a shorted capacitor of polar (Pca21) Hf0.5Zr0.5O2 (001) between Ti-ended TiN(111) electrodes, 8 cation planes thick, ordered alloy, rock-salt TiN strained to fit the film, abrupt single-domain model, polarization counted from cubic fluorite, with Zr in place of all the outermost cations at its top interface by PBEsol with a finer k-mesh on r²SCAN+rVV10 geometries (remark: not checked against measurements) => energy difference between polarization states (up minus down) 0.10 J m⁻²